First-principles data

m-HfO2 (001) slab in vacuum (P21/c, 6 cation layers), 2×1 lateral cell (53 Å²), no adsorbates, 1 substitutional Zr at Hf sites, dopants in the film centre by one-shot HSE06 on r²SCAN+rVV10 orbitals and geometries (remark: not checked against measurements) => solution energy (taking up monoclinic ZrO2 and giving off monoclinic HfO2) -0.001 eV per Zr
free-standing slab model of the anatase (I41/amd) TiO2 (101) surface containing 6 cation layers, 2×1 cell, bare, 1 Zr_Ti per 39 Å² cell, dopants in the second cation layer by LDA on r²SCAN+rVV10 geometries (remark: not checked against measurements) => solution energy (taking up monoclinic ZrO2 and giving off rutile TiO2) 0.525 eV per Zr, vacuum-level step change ΔΔE_vac (doped minus undoped, dopant side minus opposite side) 0.08 eV